Calculated properties

Task: estimate the RPBE//r²SCAN+rVV10 result for the reaction O-H* + SiI4 → O-SiI3* + HI (first ligand exchange) on hydroxylated Al2O3(0001) of the α phase, with 15.3 bridging OH groups per nm² (periodic cell with a 1.37 nm² cross section) (remark: not checked against measurements).
Answer: reactant Ead (negative for exothermic adsorption) 0.26 eV, reaction energy with reactants and products at infinite separation 0.65 eV, reaction energy from separated reactants to separated products at the most favorable site found 0.85 eV, ΔE (separated reactants → adsorbed products, before desorption) 0.75 eV and desorption energy of the gaseous byproduct -0.09 eV

Task: estimate the LAK on r²SCAN geometries result for an O atom (bonded to 4 Zn; 3.07 Å from the defect) (the higher in coupling of 2 such) at interstitial H (charge -1; as H on metal; nearest metals Zn at 1.6 Å, Zn at 1.7 Å, Zn at 2.8 Å, Zn at 3.1 Å and Zn at 3.2 Å) in amorphous ternary oxide containing gallium and zinc in a mole ratio of 1 to 5 (remark: such values missed their lab check; a learned potential made the glass; usually not the lowest form at this charge; includes a lasting rearrangement of the glass).
Answer: C_Q(¹⁷O) -1.58 MHz